We ran PBEsol on a C_i center in hcp cobalt metal in P63/mmc, #194 (most stable configuration on the diffusion path) and found that its solute local moment is 0.0 μB and its defect-induced change in total magnetic moment is -2.9 μB.

When Cd on Ni's site in Ni in Fm-3m is calculated with RPBE, the solute local moment is -0.1 μB and the defect-induced change in total magnetic moment is -1.7 μB.